Task: estimate the r²SCAN+rVV10 result for smithsonite (ZnCO3) (space group R-3c).
Answer: total magnetic moment per atom 0.0 Bohr magnetons per atom